Computed values

lone iridium adatom at a B step on Ir(111) whose edge has cobalt in every second site; PBEsol (remark: the same calculation in r2SCAN+rVV10 missed its lab check on metal adatoms; the adatom is metastable, as it's lower once it enters or rearranges the surface; the added element's arrangement is assumed); E_ads at the step foot (vs. free atom, negative = bound) -7.247 eV
single Al adatom at an A-type step on Al(111) with 50% Sb in the edge row, at every other site; PBEsol (remark: the same calculation in r2SCAN+rVV10 missed its lab check on metal adatoms; the adatom is metastable, as it's lower once it enters or rearranges the surface; the added element's arrangement is assumed); E_ads at the step foot (vs. free atom, negative = bound) -3.434 eV
isolated Mg adatom on Rh(111) at an A step (square microfacet); PBEsol (remark: the same calculation in r2SCAN+rVV10 missed its lab check on metal adatoms); E_ads at the step foot (vs. free atom, negative = bound) -3.614 eV
isolated Ti adatom on Cu(111) at an A step (square microfacet); PBEsol (remark: the same calculation in r2SCAN+rVV10 missed its lab check on metal adatoms; the adatom is metastable, as it's lower once it enters or rearranges the surface); E_ads at the step foot (vs. free atom, negative = bound) -4.870 eV
single Bi atom adsorbed at a close-packed step of Ag(100); r2SCAN+rVV10 (remark: this method missed its lab check on metal adatoms); E_ads at the step foot (vs. free atom, negative = bound) -3.172 eV
a single Au adatom at a close-packed step of Nb(110); r2SCAN+rVV10 (remark: this method missed its lab check on metal adatoms; the program warned about an electronic state; the slab's magnetism may be an artefact); E_ads at the step foot (vs. free atom, negative = bound) -4.885 eV
single Bi atom adsorbed at a close-packed step of Pt(100); r2SCAN+rVV10 (remark: this method missed its lab check on metal adatoms; the program warned about an electronic state); E_ads at the step foot (vs. free atom, negative = bound) -5.288 eV
single Ag atom adsorbed at the B step edge (triangular microfacet) of Ti(0001); RPBE (remark: the same calculation in r2SCAN+rVV10 missed its lab check on metal adatoms); E_ads at the step foot (vs. free atom, negative = bound) -2.603 eV
single Bi atom adsorbed at the B step edge (triangular microfacet) of Pd(111); r2SCAN+rVV10 (remark: this method missed its lab check on metal adatoms; the slab's magnetism may be an artefact); E_ads at the step foot (vs. free atom, negative = bound) -4.976 eV
isolated In adatom on Os(0001) at an A step (square microfacet); RPBE (remark: the same calculation in r2SCAN+rVV10 missed its lab check on metal adatoms); E_ads at the step foot (vs. free atom, negative = bound) -3.520 eV